Hg2SiTe4 [I41/a] | PBE | magnetic moment per atom 0.00 μ_B/atom
MnIrPtZn [P4mm] | r²SCAN | formation energy per atom -0.51 eV per atom